r2SCAN+rVV10 run on BaF2(111), top Ba atom (originally bonded to 7 F) carrying 2 acac (the surface has 2 F fewer), 1.48 nm² cell finished: Bader charge of the Ba atom = 1.70 e, summed ligand Bader charge = -1.72 e, distance the Ba atom is displaced outwards = 0.08 Å, bond length from the Ba atom to its nearest bonded surface atom = 2.54 Å, residual coordination number of the Ba atom to the surface = 5